{"formula": "the gas-phase ligand exchange RuCl4 + SiH2I2 → RuCl3I + SiH2ClI", "xc": "ωB97X-D3(BJ)", "Si-I distance (reacting bond in the second reactant) [Å]": 2.41, "Si-I Mayer bond order (reacting bond in the second reactant)": 1.18, "Hirshfeld charge on the Si in the second reactant [e]": 0.24}